Simulation summary

DFT-PBEsol run on Ni4AgAl5 (P4/mmm) (remark: without LO-TO splitting) finished: top zone-centre optical mode = 371 cm^-1
DFT-PBEsol run on HgZn7S6Se2 (P3m1) (remark: without LO-TO splitting) finished: top zone-centre optical mode = 335 cm^-1
GAM run on ScCuO2 (P-421m) finished: heat of formation = -1.8 eV per atom
DFT-HSE06 run on scheelite zirconium orthogermanate, (001) plane strained biaxially by +1.5% finished: calculated smallest valence-to-conduction band gap at the same k-point = 5.705 eV, strain energy = 6.911 meV/atom, average in-plane normal stress (+ tensile, − compressive) = 6.963 GPa
DFT-PBEsol run on hexagonal Li3P (P63/mmc), at 6 GPa finished: frequency of the lowest Γ-point optical mode (negative values denote imaginary frequencies) = 134.3 cm^-1
DFT-HSE06 run on Rb3VSe4 (I-43m) finished: volumetric mass density = 3.613 g/cm^3, mean nearest-neighbour distance = 2.695 Å, unit-cell parameter a = 8.305 Å, average nearest-neighbor distance at the 4-coordinate Rb site = 3.393 Å
Stillinger-Weber (force field) run on Hg4ZnS5 (I-4m2) finished: frequency of the lowest Γ-point optical mode (negative values denote imaginary frequencies) = 35.26 cm^-1
rVV10 run on Cu2CrS4 (I-42m) (remark: doubtful: the gap is so narrow that the bands may be inverted) finished: directionally averaged hole effective mass (harmonic mean) = 0.762 m0
BEEF-vdW run on K2CaZnF6 (Fm-3m) finished: heat of formation = -3.1 eV per atom
DFT-PBEsol run on SbFeO3 (Pm) (remark: not the ground state; without LO-TO splitting) finished: top zone-centre optical mode = 631 cm^-1
DFT-HSE06 run on Na2Bi2O2SSe (P4mm), -1.5% uniaxial strain parallel to [001] finished: calculated smallest valence-to-conduction band gap at the same k-point = 2.046 eV
DFT-r2SCAN run on C15 ZrCo2 (Fd-3m), +0.8% uniaxial strain along [001] finished: calculated E_gap = 0.0 eV